Computed values

r2SCAN+rVV10 shifted to the HSE06 gap run on monoclinic SnTcBr6 (C2/m) finished: long-wavelength refractive index = 2.86, ion-clamped dielectric constant = 8.20, real part of the complex refractive index at 589 nm = 1.96, optical anisotropy Δn in the long-wavelength limit = 0.916, 589 nm birefringence = 1.695, direct optical absorption onset E_onset at 1 μm⁻¹ = 1.37 eV
r2SCAN+U shifted to the HSE06 gap run on trigonal TlHgCrF6 (P312) finished: long-wavelength refractive index = 1.64, ion-clamped dielectric constant = 2.68, real part of the complex refractive index at 589 nm = 1.66, optical anisotropy Δn in the long-wavelength limit = 0.041, 589 nm birefringence = 0.046, Abbe value = 31